With r2SCAN, we obtain for a neutral Vac_Cu center (next to 3 Al, 10 Cu and 1 Ru) in Al1 Cu9 Ni1 Ru1 [#156] (36-atom supercell) a density of states within about 0.4 eV of the Fermi level of 0.640 states/eV per atom. With HSE03+SOC, we obtain for WTlOBr4 [C2/m] a density of states within about 0.4 eV of the Fermi level of 0.428 states/eV per atom. Calculations on an O_N center in C1 Hf2 N1 Zr2 [#65] (1/4 substitution) with SG4 yield a density of states within about 0.4 eV of the Fermi level of 0.522 states/eV per atom. Calculations on a neutral Fe vacancy (next to 9 Fe and 3 Ni) in Fe2CoNi [Cm] (36-atom cell) with PBEsol yield a density of states within about 0.4 eV of the Fermi level of 1.318 states/eV per atom, a spin polarisation near the Fermi level of -32.55 %, a net spin moment of the cell of 61.46 μB and a largest spin moment on one atom of 2.550 μB. With r2SCAN, we obtain for a neutral O_i center in Hf1 In1 Ti2 [#123] (32-atom supercell) a density of states within about 0.4 eV of the Fermi level of 1.054 states/eV per atom. Calculations on a P_C center in orthorhombic W2C (1/8 substitution) with MS2 yield a density of states within about 0.4 eV of the Fermi level of 0.506 states/eV per atom. Calculations on a Pd_Ni center in Co2 Ni1 S4 [#141] (1/4 substitution) with PBEsol yield a density of states within about 0.4 eV of the Fermi level of 0.538 states/eV per atom. With r2SCAN, we obtain for a neutral Au vacancy in BaAuAgGe2 [I-4m2] (25-atom cell) a density of states within about 0.4 eV of the Fermi level of 0.375 states/eV per atom. Calculations on P substituting for Te (next to 5 Pb and 1 Sn) in Pb3Sn2HgTe6 [Pm] (1 in 12) with LDA (remark: doubtful: the cells may differ in a second way, such as a distortion that only some of them made, so their differences needn't come from the stated change) yield a density of states within about 0.4 eV of the Fermi level of 0.333 states/eV per atom. With PBEsol, we obtain for a neutral Y-on-Rh antisite (site 1 of 3) in Y6RuRh5 [Cmmm] (36-atom cell) a density of states within about 0.4 eV of the Fermi level of 0.483 states/eV per atom. With HSE06, we obtain for Au3 In2 Sb1 [#63] a density of states within about 0.4 eV of the Fermi level of 0.308 states/eV per atom. Calculations on a neutral Zn vacancy (12-fold site) in ScZn2 [P63/mmc] (36-atom cell) with r2SCAN yield a density of states within about 0.4 eV of the Fermi level of 0.759 states/eV per atom. With PBEsol, we obtain for neutral vanadium on the Si site (10-fold site) in Si6 V2 W1 [#21] (36-atom supercell) a density of states within about 0.4 eV of the Fermi level of 0.428 states/eV per atom. Calculations on a Hf_Nb center in N5 Nb4 [#87] (25% Hf doping) with mBEEF yield a density of states within about 0.4 eV of the Fermi level of 0.201 states/eV per atom. Calculations on a neutral Vac_Mn center (site 2 of 2) in Mn [#194] (36-atom supercell) with r2SCAN+rVV10 yield a density of states within about 0.4 eV of the Fermi level of 1.286 states/eV per atom. Calculations on a neutral Vac_Ta center (14-fold site) in Ta1 Ti1 [#123] (32-atom supercell) with HSE06 yield a density of states within about 0.4 eV of the Fermi level of 1.077 states/eV per atom.